short-circuited TaN(111)/Hf$_{0.5}$Zr$_{0.5}$O$_{2}$(001)/TaN(111) capacitor with Ta-terminated electrodes and monoclinic P21/c Hf$_{0.5}$Zr$_{0.5}$O$_{2}$, 8 cation planes thick, ordered alloy, clamped to the polar phase's lattice, twofold axis a along the polar phase's long axis, rock-salt TaN strained to fit the film, abrupt single-domain model, at the narrower of its two interfaces / r2SCAN+rVV10 (remark: not checked against measurements; the film reconstructed here) / areal density of Zr(film)–Ta(electrode) contacts: 13.9 per nm² / shortest contact distance between film Zr and electrode Ta atoms: 2.90 angstrom / average Zr–Ta contact length (Zr in the film, Ta in the electrode): 3.40 angstrom